compound	space group	system	theory	energy in BEEF-vdW above the lower structure in its try's report [meV per atom]
SrAl2	I41/amd	compare: structure	BEEF-vdW against the same structure	62
Li2NiGe	F-43m	compare: structure	BEEF-vdW against the same structure	10